{"formula": "Co2GaGe2 (0001) surface", "sg": "P-3m1, no. 164", "case": "18.9 Å film", "xc": "rMS-RPBEl", "remark": "doubtful: it includes the strain energy of another functional's geometry", "E_surf [J/m^2]": 1.17}
{"formula": "V2O5 (vanadium pentoxide)", "sg": "Fdd2, no. 43", "case": "neutral O vacancy (Vac(O)) (site 3 of 3), 28-atom cell", "xc": "DD-PBE0", "remark": "doubtful", "theoretical maximum gap around the Fermi energy [eV]": 3.313, "lab value": "undoped V2O5 (Pmmn): band gap = 2.23 eV"}
{"formula": "La2PbI2", "sg": "P-3m1, no. 164", "case": "nanosheet, 2 layers", "xc": "rVV10", "electron affinity χ [eV]": 4.23}
{"formula": "A15 Mo3Al", "sg": "Pm-3n, no. 223", "case": "In replacing Al (InAl), 1 in 8", "xc": "r2SCAN+D3(BJ)", "ΔE_sub [eV]": 1.64}
{"formula": "ordered Ba0.5Ca0.5ZnGa", "sg": "P-3m1, no. 164", "case": "Al replacing Ga (AlGa), 1 in 8", "xc": "DFT-r2SCAN", "ΔE_sub [eV]": 0.48}
{"formula": "RbCdInI4Br2", "sg": "C2, no. 5", "xc": "DFT-r2SCAN", "bulk elastic modulus [GPa]": 13}
{"formula": "Pd12CuSn3", "sg": "P4/mmm, no. 123", "case": "neutral Pd vacancy (VPd) (site 3 of 5), 32-atom cell, from the pure elements", "xc": "r2SCAN+SOC", "remark": "doubtful: it includes the strain energy of another functional's geometry", "defect formation energy [eV]": 1.01}
{"formula": "Ca2Ir4NiP3", "sg": "P-4m2, no. 115", "xc": "HISS", "density of states N(E) averaged over approximately EF ± 0.4 eV [states/eV per atom]": 0.394}